{"compound": "tetragonal Al₅Ni₂Ru₃", "space_group": "P4/mmm", "method": "r2SCAN", "300 K lattice-scattering resistivity in the basal plane [uOhm cm]": 10.55, "c-axis resistivity due to electron-phonon scattering at 300 K [uOhm cm]": 24.28, "e-ph coupling constant": 0.306, "electron mean free path at 300 K [nm]": 8.831}
{"compound": "half-Heusler IrSbTi", "method": "AM05", "single-crystal elastic constant C44 [GPa]": 75.07, "Poisson's ratio ν_H in the Hill approximation": 0.324, "polycrystalline longitudinal sound velocity [km/s]": 5.011, "isotropic aggregate V_S [km/s]": 2.557, "Θ_D (elastic) [K]": 320.2}